Compound	Case	Method	Remark	Bond dissociation energy at 0 K [eV]
the gas-phase dissociation WCl5(OH2) → WCl5 + H2O	-	r2SCAN-D4//ωB97X-D3(BJ)	not checked against measurements	0.63
reaction AsO(OH)<sub>2</sub>(g) → AsO(OH)(g) + OH(g)	-	CCSD(T)//ωB97X-D3(BJ)	not checked against measurements	1.50
gas-phase dissociation Mo(EtCp)(CO)(NO) → Mo(EtCp)(NO) + CO	-	PBE0-D3(BJ)//ωB97X-D3(BJ)	not checked against measurements; the double hybrid and the other functionals disagree; a ground state's spin is unsure	2.18
fragmentation of AuBr into gold and bromine atoms in the vapor phase	-	PBE0-D3(BJ)//ωB97X-D3(BJ)	not checked against measurements; includes a large, rough spin-orbit shift	2.60
dissociation of SiCl<sub>3</sub>(NCO) into SiCl<sub>2</sub>(NCO) and Cl in the gas phase	-	r2SCAN-D4//ωB97X-D3(BJ)	not checked against measurements	4.61
gas-phase dissociation AlHEt → AlEt + H	-	r2SCAN-D4//ωB97X-D3(BJ)	not checked against measurements	2.25
gas-phase dissociation ZnCl(acac) → ZnCl + acac	acac: acetylacetonato	PBE0-D3(BJ)//ωB97X-D3(BJ)	not checked against measurements	4.03
the gas-phase dissociation TiCl2(NEtMe) → TiCl2 + NEtMe	-	ωB97M-V//ωB97X-D3(BJ)	not checked against measurements	3.31
the gas-phase dissociation IrClBr → IrBr + Cl	-	CCSD(T)//ωB97X-D3(BJ)	not checked against measurements	3.92
gas-phase dissociation Si(O)MeF → SiMeF + O	-	r2SCAN-D4//ωB97X-D3(BJ)	not checked against measurements	6.39
the gas-phase dissociation LuI → Lu + I	-	CCSD(T)//ωB97X-D3(BJ)	not checked against measurements; includes a large, rough spin-orbit shift; an atom's spin-orbit lowering may be too small	4.01
gas-phase dissociation Ir(OMe)3 → Ir(OMe)2 + OCH3	-	B2GP-PLYP-D3(BJ)//ωB97X-D3(BJ)	not checked against measurements; a ground state's spin is unsure	2.83
gas-phase dissociation Hf(NMe2)2(OH)2 → Hf(NMe2)2(OH) + OH	-	ωB97M-V//ωB97X-D3(BJ)	not checked against measurements	5.76
reaction Rh(O<sub>2</sub>CH)<sub>2</sub>(g) → Rh(O<sub>2</sub>CH)(g) + O<sub>2</sub>CH(g)	-	ωB97M-V//ωB97X-D3(BJ)	not checked against measurements	3.94
the gas-phase dissociation RhCl(PF3)2 → Rh(PF3)2 + Cl	-	r2SCAN-D4//ωB97X-D3(BJ)	not checked against measurements	3.83
gas-phase dissociation SiMeF3 → SiF3 + CH3	-	PBE0-D3(BJ)//ωB97X-D3(BJ)	not checked against measurements	4.22